Formula, Space group, Functional, "RPBE E_ads(CO, molecular) [eV]"
GaIrMg (100), Pnma, RPBE, -1.37